When a neutral Ge vacancy defect (site 2 of 2) in a sheet of AsGeSe (cell size N<sub>atoms</sub> = 24) is calculated with HSE06@PBE, the CBM depth below vacuum is 4.1 eV.

We ran GGA-PBEsol on the (1 0 0) face of ordered Sr<sub>2</sub>Mg<sub>0.5</sub>Zn<sub>0.5</sub>N<sub>2</sub> [Cmmm] (8.1 Å thick layer) and found that its CBM depth below vacuum is 3.0 eV.

When the (0 0 1) face of ordered Hf<sub>0.5</sub>Ti<sub>0.5</sub>O<sub>2</sub> [P2/c] (5.1 Å thick layer) is calculated with GGA-PBEsol, the CBM depth below vacuum is 3.4 eV.

We ran PBE+D3(BJ) on a 2D form of BiSbTe<sub>3</sub> [R3m] (2 ML) (remark: doubtful) and found that its CBM depth below vacuum is 4.4 eV.

We ran r²SCAN on the (11-20) face of ClHK<sub>2</sub> [R-3m] (8.6 Å thick layer) and found that its CBM depth below vacuum is 0.6 eV.

We ran GGA-PBE on the (11-20) face of hexagonal-diamond Ge (16.2 Å thick hydrogen-passivated film) and found that its CBM depth below vacuum is 3.7 eV.

We ran LDA on the (10-10) face of ordered AlIn<sub>0.5</sub>Ga<sub>0.5</sub>O<sub>3</sub> [P-3m1] (10.9 Å thick layer) and found that its CBM depth below vacuum is 4.5 eV.

We ran rev-vdW-DF2 on a 2D form of BiGeSbSe<sub>4</sub> [R3m] (number of layers: 1) (remark: doubtful) and found that its CBM depth below vacuum is 5.9 eV.

When the (11-20) face of AlGa<sub>2</sub>Sb<sub>3</sub> [P3m1] (8.8 Å thick layer) is calculated with r²SCAN, the CBM depth below vacuum is 4.0 eV.

When a 2D form of gamma-GaSe (3 ML) is calculated with PBE+D4, the CBM depth below vacuum is 4.1 eV. When GaSe (phase not stated) is measured, the electron affinity is 3.35 eV.

We ran GGA-PBEsol on the (11-20) face of ferroelectric LiO<sub>3</sub>Ta (10.3 Å thick layer) and found that its CBM depth below vacuum is 3.4 eV.

When the (001) surface of KI [Fm-3m] (14.0 Å film) is calculated with HSE06@PBE, the CBM depth below vacuum is 1.4 eV. Measurements on KI (Fm-3m) find an electron affinity of 1.1 eV.

We ran PBE+D3 on a sheet of rhombohedral BiI3 [R-3] (2 layers) and found that its CBM depth below vacuum is 3.9 eV.

When the (10-10) face of InN (6.1 Å thick layer) is calculated with GGA-PBE, the CBM depth below vacuum is 4.5 eV. Measurements on InN (P63mc) find an electron affinity of 5.8 eV (approximate).

When the (0001) face of alpha-quartz GeO<sub>2</sub> (7.6 Å thick layer) is calculated with HSE06@PBE, the CBM depth below vacuum is 5.1 eV.

We ran LDA on the (0001) face of O<sub>8</sub>Ti<sub>3</sub>Zn<sub>2</sub> [R-3m] (4.7 Å thick layer) and found that its CBM depth below vacuum is 4.3 eV.

We ran GGA-PBEsol on the (11-20) surface of Zn2PI [P3m1] (4.0 Å film) and found that its CBM depth below vacuum is 3.0 eV.

We ran GGA-PBE on the (11-20) face of ordered Mg<sub>0.5</sub>Cd<sub>0.5</sub>Te [P3m1] (4.6 Å thick layer) and found that its CBM depth below vacuum is 3.3 eV.

When a 2D form of ordered W<sub>0.5</sub>Mo<sub>0.5</sub>Se<sub>2</sub> [Pmma] (2 ML) is calculated with PBE+D3(BJ), the CBM depth below vacuum is 3.9 eV.

When the (0 0 1) face of scheelite-type O<sub>4</sub>PbW (14.9 Å thick layer) is calculated with GGA-PBE, the CBM depth below vacuum is 3.9 eV.

We ran r²SCAN on the (11-20) face of CGeSi<sub>4</sub> [P3m1] (3.6 Å thick layer) and found that its CBM depth below vacuum is 4.4 eV.

We ran r2SCAN+D3(BJ)-ATM on the (0 0 1) face of GeO<sub>4</sub>Th [I4<sub>1</sub>/a] (8.6 Å thick layer) and found that its CBM depth below vacuum is 2.5 eV.

When the (1 1 0) face of Ge<sub>2</sub>Sb<sub>2</sub>Te<sub>5</sub> [P-1] (10.1 Å thick layer) is calculated with GGA-PBEsol, the CBM depth below vacuum is 4.5 eV.

When the (11-20) surface of Ba2HF3 [R3m] (4.4 Å film) is calculated with GGA-PBEsol, the CBM depth below vacuum is 0.8 eV.

We ran LDA on a 2D form of InTe [P6<sub>3</sub>/mmc] (2 ML) and found that its CBM depth below vacuum is 4.2 eV.

When the (0 1 0) face of ordered AlP<sub>0.25</sub>As<sub>0.5</sub>Sb<sub>0.25</sub> [Cm] (8.1 Å thick layer) is calculated with HSE, the CBM depth below vacuum is 4.1 eV.

We ran SCAN on the (10-10) face of wurtzite MgTe (15.8 Å thick layer) and found that its CBM depth below vacuum is 3.1 eV.

We ran GGA-PBE on the (110) surface of rock-salt ScN [Fm-3m] (9.6 Å film) and found that its CBM depth below vacuum is 2.9 eV.

We ran GGA-PBEsol on the (1 1 0) face of SSeSn [Imma] (5.3 Å thick layer) and found that its CBM depth below vacuum is 4.7 eV.

When a 2D form of ordered In<sub>0.75</sub>Ga<sub>0.25</sub>Se<sub>0.75</sub>S<sub>0.25</sub> [Pm] (2 ML) is calculated with r2SCAN+rVV10 (remark: doubtful), the CBM depth below vacuum is 4.5 eV.

When the (010) surface of TaNbO5 [P21/m] (9.6 Å film) is calculated with LDA, the CBM depth below vacuum is 4.5 eV.

When a (100)-oriented film of O<sub>2</sub>Zr (thickness of about 9 Å, with substitution of the outermost Zr by Hf) is calculated with LDA, the CBM depth below vacuum is 2.4 eV.